DFT results

Q: What does HSE06 on r2SCAN geometries give for a Zn atom (bonded to 4 O; 3.24 Å from the defect) at an O vacancy holding one H (charge -1; as H on metal; the missing O was bonded to 3 Ga; nearest metals Ga at 1.7 Å, Ga at 2.0 Å, Ga at 2.2 Å, Ga at 3.0 Å and Zn at 3.3 Å) in amorphous InGaZnO4 generated with a cooling rate of 3 K/ps (remark: such values missed their lab check; a learned potential made the glass; metals trap two of the electrons, and in HSE06 such forms are almost never as stable as charge +1)?
A: The ⁶⁷Zn C_Q is 15.3 MHz.

Task: estimate the HSE06 on r2SCAN geometries result for an O atom (bonded to 2 In, 1 Ga and 1 Zn; 3.36 Å from the defect) at interstitial H (charge -1; as a hydroxyl; nearest metals In at 2.6 Å, Ga at 2.6 Å, In at 2.7 Å, Ga at 2.8 Å and In at 2.8 Å) in a-InGaZnO (In:Ga:Zn = 2:3:1) (remark: such values missed their lab check; a learned potential made the glass; metals trap two of the electrons, and in HSE06 such forms are almost never as stable as charge +1; includes a lasting rearrangement of the glass).
Answer: ¹⁷O quadrupole coupling constant (C_Q) -4.99 MHz

Q: What does rev-vdW-DF2 give for the reaction Rh(EtCp)(chd)* → Rh(chd)* + (EtCp)* on Rh(211) precovered with 11.2 H per nm² (1.78 nm² cell, chd: 1,3-cyclohexadiene) (remark: this method missed its lab check on clean surfaces' barriers; the saddle has no imaginary mode on a rigid slab; an earlier saddle may be higher)?
A: The intrinsic activation energy of the surface step, from the adsorbed reactant is 0.19 eV and the E_a,app (from the gas-phase reactant) is -2.67 eV.

Task: estimate the RPBE-D3//r2SCAN+rVV10 result for Pt(MeCp)Me3 adsorbed on Si(100)-(2×1), with one NH2 and one H on each dimer, and every NH2 on the same side of the row (coverage 0.85 per nm², intact) (remark: not checked against measurements).
Answer: E_ads (negative for stable adsorption) -0.66 eV

Q: What does HSE06 ΔSCF on r2SCAN+rVV10 geometries give for a C atom (in C9H17N2Zr; bonded to H, 2 C and Zr; one of 5 alike) of the adsorbed product of the step O-H* + ZrCp(NMe2)3 → O-Zr(C5H5)(NMe2)2* + HNMe2 on hydroxyl-covered wurtzite-type ZnO(0001) bearing 5.6 bridge-bonded OH groups per square nanometer (surface coverage 0.92 nm⁻²) (remark: not checked against measurements; the slab has an unscreened polarization field; the product may have lower forms)?
A: The C 1s binding energy shift with respect to C bonded to H, 2 C and Zr in the free CpZr(NMe2)3 molecule is -2.19 eV.

Task: estimate the r2SCAN+rVV10 result for an isolated slab with 12 metal-atom layers built from bulk ferroelectric Pca21 ZrO2 in the (101) orientation (bulk polarization along c, pristine surfaces, named by the polarization of the unrelaxed slab) (remark: not checked against measurements; the film left that phase as it relaxed, and what it became depends on the search).
Answer: ΔE_vac (P+ surface minus P− surface) -0.01 eV

Task: estimate the r2SCAN with semicore states result for an O atom (bonded to 1 Ga and 2 Zn at 1.85 to 1.91 Å) in amorphous In-Ga-Zn oxide (In:Ga:Zn = 1:3:6) (defect-free, quenched sample 6) (remark: such values missed their lab check; a learned potential made the glass).
Answer: ¹⁷O quadrupole coupling constant (C_Q) -3.19 MHz

Task: estimate the r2SCAN result for the oxygen vacancy with an added hydrogen atom near the interface of amorphous Al2O3 deposited on β-Ga2O3(-201) (in the amorphous Al2O3, 1.4 Å away from interface 1) (remark: one site in one model; not checked against measurements).
Answer: binding energy (positive if bound) relative to interstitial H 5.3 Å into the amorphous Al2O3 (Fermi level at the CBM of β-Ga2O3) 1.30 eV

Task: estimate the r2SCAN result for F on N's site at the threading mixed (a+c) dislocation in GaN in P63mc (Burgers vector 1/3⟨11-23⟩, line along [0001], glide plane (1-100), lowest core structure found, one defect per 10.4 Å of line) (remark: this method missed its lab check in Si; may not be converged with the cell's size).
Answer: defect–dislocation binding energy for q = +2, positive for attraction 2.57 eV, defect–dislocation binding energy for q = +1, positive for attraction 3.50 eV and defect–dislocation binding energy for q = 0, positive for attraction 4.21 eV

Q: What does PBEsol on HSE06 geometries give for a Nb atom occupying a Si lattice site in 4H-SiC (4H polytype, charge 0, spin 1/2, on the quasi-cubic site of Si, about C1 symmetry, nucleus: Si with 4 C at 1.85 to 1.89 Å, 3.16 Å from the atom with the most spin) (remark: not fully relaxed)?
A: The ∫(ρ↑ − ρ↓) dV over the atom's Voronoi cell is 0.017 electrons.

Task: estimate the RPBE//rev-vdW-DF2 result for CoCl on the N(CH3)2-modified CoSi2(111) slab (silicon termination, initial N(CH3)2 surface density 3.6 per nm²) (in-plane cell area 1.12 nm²) (remark: the same calculation in rev-vdW-DF2 missed its lab check on clean surfaces).
Answer: E_f [reference phases: Co(s), HCl(g), H2(g)] -1.03 eV and E_ads − E_ads(clean surface), positive if weaker -0.08 eV

Q: What does harmonic transition-state theory on optB88-vdW//rev-vdW-DF2 give for CHC(O)O* + O* → CC(O)O* + OH* on Ir(100) (remark: the same calculation in rev-vdW-DF2 missed its lab check on barriers)?
A: The log10(k_f/s⁻¹) at 200 °C, per site at unit coverages is 5.8, the log10(k_f/s⁻¹) at 300 °C, per site at unit coverages is 7.0, the log10(k_f/s⁻¹) at 400 °C, per site at unit coverages is 7.9 and the log10 of the reverse rate constant in s⁻¹ at 300 °C, per site at unit coverages is 9.1.